V3Cr in P4/mmm | HSE06 | mean density of states in a window of roughly ±0.2 eV centred on E_F: 1.028 states/eV per atom | average electron speed at the Fermi level: 4.455 10⁵ m/s | stiffness matrix element C11: 300.7 GPa | stiffness matrix element C12: 229.8 GPa | stiffness matrix element C13: 169.6 GPa | stiffness matrix element C33: 243.5 GPa
Zr₄CN₃ in I4/mmm | HSE06 | mean density of states in a window of roughly ±0.2 eV centred on E_F: 0.232 states/eV per atom
AuSbAs in P3m1 | HSE06 | mean density of states in a window of roughly ±0.2 eV centred on E_F: 0.372 states/eV per atom | average electron speed at the Fermi level: 10.56 10⁵ m/s
Ta-Ti-W-Mo compound TaTiWMo in F4̄3m | WC | mean density of states in a window of roughly ±0.2 eV centred on E_F: 1.202 states/eV per atom | average electron speed at the Fermi level: 5.114 10⁵ m/s
TiMoN₂ (titanium molybdenum nitride) in I4₁/amd, on the lattice of TiNbN2 | PBEsol | mean density of states in a window of roughly ±0.2 eV centred on E_F: 0.627 states/eV per atom
YNiB₂ (yttrium nickel boride) in Amm2 | OFR2 | mean density of states in a window of roughly ±0.2 eV centred on E_F: 0.630 states/eV per atom | average electron speed at the Fermi level: 2.678 10⁵ m/s
CaPd₂PSb in I4mm | LDA (VWN) | mean density of states in a window of roughly ±0.2 eV centred on E_F: 0.381 states/eV per atom
Ca-Pt-Pd compound Ca₄PtPd in C2/m | HISS | mean density of states in a window of roughly ±0.2 eV centred on E_F: 0.405 states/eV per atom
TiSe (titanium selenide) in P6₃/mmc, +1% uniaxial strain along [0001], other dimensions held | LDA (VWN) | mean density of states in a window of roughly ±0.2 eV centred on E_F: 0.560 states/eV per atom | average electron speed at the Fermi level: 2.467 10⁵ m/s
Ti-V-W compound TiVW in P4/nmm | r2SCAN | mean density of states in a window of roughly ±0.2 eV centred on E_F: 1.377 states/eV per atom | directionally averaged bare plasma frequency: 5.293 eV | intraband plasma frequency ω_p (E ∥ ab): 5.939 eV | Drude plasma frequency for light polarized along c: 3.675 eV | ρ × λ (directional average): 6.596 10⁻¹⁶ Ω m² | resistivity–mean free path product in the basal plane: 5.184 10⁻¹⁶ Ω m²
Ba-Ag-Cu compound Ba₂AgCu in R3m, -2% biaxial strain in the (11-20) plane | HSE06 | mean density of states in a window of roughly ±0.2 eV centred on E_F: 0.594 states/eV per atom | average electron speed at the Fermi level: 4.346 10⁵ m/s | elastic strain energy: 2.988 meV atom⁻¹ | mean in-plane normal stress in the tension-positive convention: -0.614 GPa
La-Cu-Al compound LaCuAl₆ in P4/mmm | HSE06 | mean density of states in a window of roughly ±0.2 eV centred on E_F: 0.220 states/eV per atom
Y-Ag-Cd compound Y₄AgCd in P4/mmm, on the lattice of Y4AgIn | PBEsol | mean density of states in a window of roughly ±0.2 eV centred on E_F: 1.652 states/eV per atom | directionally averaged bare plasma frequency: 2.991 eV | intraband plasma frequency ω_p (E ∥ ab): 3.452 eV | Drude plasma frequency for light polarized along c: 1.731 eV | ρ × λ (directional average): 13.74 10⁻¹⁶ Ω m² | resistivity–mean free path product in the basal plane: 10.50 10⁻¹⁶ Ω m²
TiS (titanium sulfide) in P6̄m2, +1.5% shear strain between [1-100] and [0001] | r²SCAN+D3(BJ)-ATM | mean density of states in a window of roughly ±0.2 eV centred on E_F: 0.160 states/eV per atom | average electron speed at the Fermi level: 2.420 10⁵ m/s | elastic strain energy: 1.554 meV atom⁻¹ | shear stress τ: 2.268 GPa
LaCu2B2C in I4/mmm, on the lattice of LaIr2B2C | PBEsol | mean density of states in a window of roughly ±0.2 eV centred on E_F: 0.452 states/eV per atom | directionally averaged bare plasma frequency: 4.808 eV | intraband plasma frequency ω_p (E ∥ ab): 4.835 eV | Drude plasma frequency for light polarized along c: 4.754 eV | ρ × λ (directional average): 11.46 10⁻¹⁶ Ω m² | resistivity–mean free path product in the basal plane: 11.45 10⁻¹⁶ Ω m²
Mo2NiRh in Cmmm | HISS | mean density of states in a window of roughly ±0.2 eV centred on E_F: 0.492 states/eV per atom | average electron speed at the Fermi level: 5.483 10⁵ m/s
In₃GaAs₂Bi₂ in Pmm2, on the lattice of In3GaAs2Sb2 | MS-PBEl | mean density of states in a window of roughly ±0.2 eV centred on E_F: 0.041 states/eV per atom
Ag₄SnSb (silver tin antimonide) in P4/mmm | PBEsol | mean density of states in a window of roughly ±0.2 eV centred on E_F: 0.332 states/eV per atom
HfSnS2Te2 in P3m1, +3% uniaxial strain along [11-20] | LDA | mean density of states in a window of roughly ±0.2 eV centred on E_F: 0.228 states/eV per atom
Mn-Rh-Al compound MnRh₂Al₃ in P4/mmm, +3% biaxial strain in the (110) plane | TPSS | mean density of states in a window of roughly ±0.2 eV centred on E_F: 0.316 states/eV per atom | spin polarisation in the vicinity of the Fermi level: -7.99 % | max. atomic spin moment m_s: 2.581 μ_B
AlGa₃NAs₃ in Pm | PBEsol | mean density of states in a window of roughly ±0.2 eV centred on E_F: 0.040 states/eV per atom
Rh2PtCu3 in Amm2, +6.75% shear strain between [100] and [010] | optB88-vdW | mean density of states in a window of roughly ±0.2 eV centred on E_F: 1.188 states/eV per atom | elastic strain energy: 17.00 meV atom⁻¹ | shear stress τ: 6.039 GPa
Ca-Ag-Sn compound CaAgSn₃ in I4mm, on the lattice of BaAgSn3 | WC | mean density of states in a window of roughly ±0.2 eV centred on E_F: 0.365 states/eV per atom
A15 Cr₃Si | r²SCAN+rVV10 | mean density of states in a window of roughly ±0.2 eV centred on E_F: 0.644 states/eV per atom
ZrN (zirconium nitride) in P6̄2m | r²SCAN+rVV10 | mean density of states in a window of roughly ±0.2 eV centred on E_F: 0.661 states/eV per atom
MoHfTaC₃ (molybdenum hafnium tantalum carbide) in Imm2 | HSEsol | mean density of states in a window of roughly ±0.2 eV centred on E_F: 0.310 states/eV per atom
ZrTi₂AgN (zirconium titanium silver nitride) in P4/mmm, +1% uniaxial strain along [110] | PBEsol | mean density of states in a window of roughly ±0.2 eV centred on E_F: 0.865 states/eV per atom | elastic strain energy: 1.009 meV atom⁻¹ | applied uniaxial stress (σ > 0 for tension): 2.236 GPa
B19 MoPt, +3.6% shear strain between [010] and [001] | LDA (VWN) | mean density of states in a window of roughly ±0.2 eV centred on E_F: 0.746 states/eV per atom | average electron speed at the Fermi level: 3.685 10⁵ m/s
Mo-Pd compound MoPd₄ in I4/m, +3% biaxial strain in the (001) plane, other dimensions held | LDA | mean density of states in a window of roughly ±0.2 eV centred on E_F: 0.832 states/eV per atom | elastic strain energy: 38.76 meV atom⁻¹ | mean in-plane normal stress in the tension-positive convention: 13.50 GPa
BaSrPtI in P21/m | optB86b-vdW | mean density of states in a window of roughly ±0.2 eV centred on E_F: 0.393 states/eV per atom
CaNiRuGe2 in I-4m2 | HSE12 | mean density of states in a window of roughly ±0.2 eV centred on E_F: 0.218 states/eV per atom
ZrTe2 in P63mc | HSE06+D3(BJ) | mean density of states in a window of roughly ±0.2 eV centred on E_F: 0.251 states/eV per atom